At the WC level, Ba4ZnAu (space group P4/mmm, no. 123) shows a formation energy per atom of 0.0 eV atom⁻¹. According to HSE, zincblende GaBi (space group F-43m, no. 216) has a volume of 32 Å³ per atom.